Computed values

Formula; Case; Theory; Remark; ¹³C Fermi contact term a [MHz]; Anisotropic ¹³C HFC A_aniso (A∥ = A_iso + 2A_aniso) [MHz]; Site spin magnetisation (Voronoi-cell integration) [electrons]
diamond (carbon); Ga_C, charge +1, spin 1, about C3v symmetry, nucleus: C with 4 C at 1.53 to 1.54 Å, 2.35 Å from the atom with the most spin, mean of 6 alike; PBEsol on HSE06 geometries; probably depends on the cell's size; 4.47; 2.07; 0.031
4H-silicon carbide; Rh_Si, 4H polytype, charge -2, spin 3/2, on the hexagonal site of Si, about C3v symmetry, nucleus: C with 4 Si at 1.87 to 1.91 Å, 4.79 Å from the atom with the most spin, mean of 3 alike; PBEsol on HSE06 geometries; -; 3.94; 0.51; 0.015